Calculations on the (110) surface of AgAl3 in P4/nmm (4.1 Å thick layer) with EAM (force field) yield a surface energy of 1.0 J/m^2.
Calculations on Rh_Cr in MoSi2-type Cr2Al (substituted fraction x = 1/18) with r2SCAN-L yield a mean density of states in a window of roughly ±0.4 eV centred on EF of 0.711 states/eV per atom.